Calculations on the gas-phase oxidative addition MoI4 + HCl → MoHClI4 with ωB97X-D3(BJ) yield an entropy of the singlet transition state relative to the separated reactants at 298 K and 1 bar of -142.2 J/(mol K) and a ZPVE term in the enthalpy barrier for the singlet channel with respect to infinitely separated reactants of 0.9 kJ mol⁻¹.

Calculations on the gas-phase abstraction Mo(PhEt)2 + H → Mo(cyclo[C(CHCH3)CHCHCHCHCH])(PhEt) + H2 (PhEt: ethylbenzene) with ωB97X-D3(BJ) yield a ΔS‡(298 K, 1 bar) relative to separated reactants on the doublet surface of -88.2 J/(mol K) and a zero-point energy of the doublet transition state relative to the separated reactants of -6.3 kJ mol⁻¹.

Calculations on the gas-phase reaction MoOF4 + SiH(OSiH3)3 → MoO(Si(OSiH3)3)F3 + HF (second reactant: a molecular model of a hydride; surface modeled: silica) with ωB97X-D3(BJ) (remark: another of the model's groups binds in the highest saddle, which may lie too low) yield an entropy of the singlet transition state relative to the separated reactants at 298 K and 1 bar of -194.7 J/(mol K) and a ZPVE term in the enthalpy barrier for the singlet channel with respect to infinitely separated reactants of -1.8 kJ mol⁻¹.

With ωB97X-D3(BJ), we obtain for the gas-phase reaction Ru(cyclo[CHCHCHCHN])(EtCp) + Si(OH)4 → Ru(cyclo[CHCHCHCHN])(OSi(OH)3) + EtCpH (second reactant: a molecular model of a silanol, in a model with no Si-H; surface modeled: silica; EtCpH: 1-ethylcyclopentadiene) an entropy of the singlet transition state relative to the separated reactants at 298 K and 1 bar of -187.9 J/(mol K) and a ZPVE term in the enthalpy barrier for the singlet channel with respect to infinitely separated reactants of -8.7 kJ mol⁻¹.

With ωB97X-D3(BJ), we obtain for the gas-phase abstraction Ru(dmpd)2 + OH → Ru(CH3C(CH2)CHC(CH2)CH2)(dmpd) + H2O (dmpd: 2,4-dimethylpentadienyl) a ΔS‡(298 K, 1 bar) relative to separated reactants on the doublet surface of -132.9 J/(mol K) and a zero-point energy of the doublet transition state relative to the separated reactants of -5.8 kJ mol⁻¹.

Calculations on the abstraction IrCl3(g) + SiH3(g) → IrCl2(g) + SiH3Cl(g) with ωB97X-D3(BJ) yield an activation entropy at 298 K and 1 bar (from separated reactants, quartet path) of -154.0 J/(mol K) and a zero-point contribution to the activation enthalpy (from separated reactants, quartet path) of 11.0 kJ/mol.

With ωB97X-D3(BJ), we obtain for the gas-phase reaction Hf(MeCp)2(CH3)2 + SiH3NHSiH3 → Hf(N(SiH3)2)(MeCp)(CH3)2 + MeCpH (second reactant: a molecular model of an imide bridge; surface modeled: silicon nitride; MeCpH: 1-methylcyclopentadiene) an entropy of the singlet transition state relative to the separated reactants at 298 K and 1 bar of -208.6 J/(mol K) and a ZPVE term in the enthalpy barrier for the singlet channel with respect to infinitely separated reactants of -7.2 kJ mol⁻¹.

Calculations on the gas-phase protolysis HfCl4 + HCOOH → Hf(HCOO)Cl3 + HCl with ωB97X-D3(BJ) yield an entropy of the singlet transition state relative to the separated reactants at 298 K and 1 bar of -153.4 J/(mol K) and a ZPVE term in the enthalpy barrier for the singlet channel with respect to infinitely separated reactants of -6.7 kJ mol⁻¹.

With ωB97X-D3(BJ) (ωB97X-V for some structures), we obtain for the gas-phase reaction MoOF4 + cyclo[CH2SiH2CH2SiH2] → MoO(CH2SiH2CH2SiH2F)F3 (second reactant: a molecular model of a carbosilane ring of two Si; surface modeled: a low-k organosilicate) an entropy of the singlet transition state relative to the separated reactants at 298 K and 1 bar of -167.2 J/(mol K) and a ZPVE term in the enthalpy barrier for the singlet channel with respect to infinitely separated reactants of 2.4 kJ mol⁻¹.

With ωB97X-D3(BJ), we obtain for the vapor-phase oxidative addition (OA) step IrH(CO)3 + H2 → IrH3(CO)3 an entropy of the singlet transition state relative to the separated reactants at 298 K and 1 bar of -86.7 J/(mol K) and a ZPVE term in the enthalpy barrier for the singlet channel with respect to infinitely separated reactants of 3.1 kJ mol⁻¹.

Calculations on the reaction of HfCl4 with H2O2 to form Hf(OOH)Cl3 and HCl in the gas phase with ωB97X-D3(BJ) yield an entropy of the singlet transition state relative to the separated reactants at 298 K and 1 bar of -160.0 J/(mol K) and a ZPVE term in the enthalpy barrier for the singlet channel with respect to infinitely separated reactants of -6.0 kJ mol⁻¹.

With ωB97X-D3(BJ), we obtain for the metathesis reaction SiH2Cl2 + SiH2I2 → SiHCl2I + SiH3I in the gas phase an entropy of the singlet transition state relative to the separated reactants at 298 K and 1 bar of -164.8 J/(mol K) and a ZPVE term in the enthalpy barrier for the singlet channel with respect to infinitely separated reactants of 1.1 kJ mol⁻¹.

With ωB97X-D3(BJ), we obtain for the gas-phase reaction HfCp2Cl2 + C6H5OH → Hf(OC6H5)CpCl2 + CpH (second reactant: a molecular model of a phenolic hydroxyl; surface modeled: an oxidised carbon mask, or a resist) an entropy of the singlet transition state relative to the separated reactants at 298 K and 1 bar of -188.0 J/(mol K) and a ZPVE term in the enthalpy barrier for the singlet channel with respect to infinitely separated reactants of -13.6 kJ mol⁻¹.

Calculations on the reaction of NbBr5 with HI to form NbBr4I and HBr in the gas phase with ωB97X-D3(BJ) yield an entropy of the singlet transition state relative to the separated reactants at 298 K and 1 bar of -146.7 J/(mol K) and a ZPVE term in the enthalpy barrier for the singlet channel with respect to infinitely separated reactants of -3.4 kJ mol⁻¹.

Calculations on the reaction of ZrF4 with CH3OH to form Zr(CH3O)F3 and HF in the gas phase with ωB97X-D3(BJ) yield an entropy of the singlet transition state relative to the separated reactants at 298 K and 1 bar of -147.7 J/(mol K) and a ZPVE term in the enthalpy barrier for the singlet channel with respect to infinitely separated reactants of -2.3 kJ mol⁻¹.

Calculations on the metathesis reaction SiH2I2 + Al(C2H5)3 → SiHI2CH2CH3 + AlH(C2H5)2 in the gas phase with ωB97X-D3(BJ) yield an entropy of the singlet transition state relative to the separated reactants at 298 K and 1 bar of -209.2 J/(mol K) and a ZPVE term in the enthalpy barrier for the singlet channel with respect to infinitely separated reactants of 11.9 kJ mol⁻¹.

With ωB97X-D3(BJ), we obtain for the metathesis reaction TiCl4 + SiH(CH3)3 → TiHCl3 + SiCl(CH3)3 in the gas phase an entropy of the singlet transition state relative to the separated reactants at 298 K and 1 bar of -151.4 J/(mol K) and a ZPVE term in the enthalpy barrier for the singlet channel with respect to infinitely separated reactants of 2.7 kJ mol⁻¹.

With ωB97X-D3(BJ), we obtain for the metathesis reaction MoO2F2 + Si2H6 → MoH(O)2F + SiH3SiH2F in the gas phase an entropy of the singlet transition state relative to the separated reactants at 298 K and 1 bar of -152.7 J/(mol K) and a ZPVE term in the enthalpy barrier for the singlet channel with respect to infinitely separated reactants of 4.7 kJ mol⁻¹.

Calculations on the gas-phase oxidative addition MoCp2 + SiH2Cl2 → MoH(SiHCl2)Cp2 with ωB97X-D3(BJ) (remark: spin-contaminated) yield an entropy of the singlet transition state relative to the separated reactants at 298 K and 1 bar of -184.7 J/(mol K) and a ZPVE term in the enthalpy barrier for the singlet channel with respect to infinitely separated reactants of 3.5 kJ mol⁻¹.

With ωB97X-D3(BJ), we obtain for the gas-phase addition of SiH4 to MoO2Br2 to form MoH(O)(SiH3O)Br2 an entropy of the singlet transition state relative to the separated reactants at 298 K and 1 bar of -141.7 J/(mol K) and a ZPVE term in the enthalpy barrier for the singlet channel with respect to infinitely separated reactants of 7.0 kJ mol⁻¹.

Calculations on the metathesis reaction RhCl3 + Zn(C2H5)2 → Rh(C2H5)Cl2 + Zn(C2H5)Cl in the gas phase with ωB97X-D3(BJ) (remark: a ground state's spin is unsure) yield an entropy of the singlet transition state relative to the separated reactants at 298 K and 1 bar of -168.8 J/(mol K) and a ZPVE term in the enthalpy barrier for the singlet channel with respect to infinitely separated reactants of 3.4 kJ mol⁻¹.

Calculations on the gas-phase protolysis Rh(C2H4)2Cp + CH3OH → Rh(C2H4)2(CH3O) + CpH with ωB97X-D3(BJ) yield an entropy of the singlet transition state relative to the separated reactants at 298 K and 1 bar of -184.3 J/(mol K) and a ZPVE term in the enthalpy barrier for the singlet channel with respect to infinitely separated reactants of -5.1 kJ mol⁻¹.

Calculations on the reaction of MoO2F2 with HI to form MoO2FI and HF in the gas phase with ωB97X-D3(BJ) yield an entropy of the singlet transition state relative to the separated reactants at 298 K and 1 bar of -142.7 J/(mol K) and a ZPVE term in the enthalpy barrier for the singlet channel with respect to infinitely separated reactants of -0.4 kJ mol⁻¹.

With ωB97X-D3(BJ), we obtain for the gas-phase reaction Hf(CH3O)3Cp + cyclo[OSiH2OSiH2OSiH2] → Hf(OSiH2OSiH2OSiH2OCH3)(CH3O)2Cp (second reactant: a molecular model of a siloxane ring of three Si; surface modeled: silica) an entropy of the singlet transition state relative to the separated reactants at 298 K and 1 bar of -226.1 J/(mol K) and a ZPVE term in the enthalpy barrier for the singlet channel with respect to infinitely separated reactants of 9.6 kJ mol⁻¹.

Calculations on the gas-phase reaction SiCl(CH3)3 + B(OH)(OSiH3)2 → Si(CH3)3(OB(OSiH3)2) + HCl (second reactant: a molecular model of boron's hydroxyl; surface modeled: silica) with ωB97X-D3(BJ) yield an entropy of the singlet transition state relative to the separated reactants at 298 K and 1 bar of -169.7 J/(mol K) and a ZPVE term in the enthalpy barrier for the singlet channel with respect to infinitely separated reactants of 2.7 kJ mol⁻¹.

Calculations on the gas-phase ligand exchange Ru(acac)2(CO)2 + SiH2Cl2 → Ru(acac)Cl(CO)2 + SiH2ClOC(CH3)(CHC(CH3)(O)) (acac: acetylacetonate) with ωB97X-D3(BJ) (ωB97X-V for some structures) yield an entropy of the singlet transition state relative to the separated reactants at 298 K and 1 bar of -189.9 J/(mol K) and a ZPVE term in the enthalpy barrier for the singlet channel with respect to infinitely separated reactants of 0.6 kJ mol⁻¹.

With ωB97X-D3(BJ), we obtain for the gas-phase ligand exchange Ni(CH2CHCH2)Cp + SiH3N(CH3)2 → Ni(N(CH3)2)Cp + SiH3CH2CHCH2 an entropy of activation along the spin-triplet route from free reactants at 298 K (1 bar standard state) of -187.0 J/(mol K) and a zero-point energy contribution to the activation enthalpy relative to the separated reactants on the triplet pathway of 3.9 kJ mol⁻¹.

Calculations on the gas-phase reaction Hf(CH3O)(MeCp)2(CH3) + Si(NH2)4 → Hf(NHSi(NH2)3)(MeCp)2(CH3) + CH3OH (second reactant: a molecular model of an amino group; surface modeled: silicon nitride) with ωB97X-D3(BJ) yield an entropy of the singlet transition state relative to the separated reactants at 298 K and 1 bar of -209.0 J/(mol K) and a ZPVE term in the enthalpy barrier for the singlet channel with respect to infinitely separated reactants of 0.0 kJ mol⁻¹.

With ωB97X-D3(BJ), we obtain for the gas-phase oxygen atom transfer reaction MoO2F2 + CO → MoOF2 + CO2 an entropy of the singlet transition state relative to the separated reactants at 298 K and 1 bar of -148.6 J/(mol K) and a ZPVE term in the enthalpy barrier for the singlet channel with respect to infinitely separated reactants of 5.8 kJ mol⁻¹.

With ωB97X-D3(BJ), we obtain for the gas-phase protolysis Ir(acac)(CO)2 + H2O2 → Ir(OOH)(CO)2 + Hacac (Hacac: acetylacetone (enol), acac: acetylacetonate) an entropy of the singlet transition state relative to the separated reactants at 298 K and 1 bar of -164.2 J/(mol K) and a ZPVE term in the enthalpy barrier for the singlet channel with respect to infinitely separated reactants of -0.8 kJ mol⁻¹.

Calculations on the gas-phase protolysis CoCp2 + HCOOH → Co(HCOO)Cp + CpH with ωB97X-D3(BJ) yield an activation entropy at 298 K and 1 bar (from separated reactants, quartet path) of -132.3 J/(mol K) and a zero-point contribution to the activation enthalpy (from separated reactants, quartet path) of -12.5 kJ/mol.

With ωB97X-D3(BJ) (ωB97X-V for some structures), we obtain for the homogeneous gas-phase silylation step MoOCl4 + SiHCl3 → MoO(SiCl3)Cl3 + HCl an entropy of the singlet transition state relative to the separated reactants at 298 K and 1 bar of -167.8 J/(mol K) and a ZPVE term in the enthalpy barrier for the singlet channel with respect to infinitely separated reactants of -6.1 kJ mol⁻¹.